Simulation summary

According to ωB97M-V//r²SCAN+rVV10, iPrCpH adsorbed on α-cristobalite SiO2(101) with 4.9 single silanols per nm² (molecularly adsorbed at 0.61 per nm²) (remark: the same calculation in r2SCAN+rVV10 missed its lab check) has an electronic adsorption energy ΔE_ads, exothermic negative of -0.78 eV.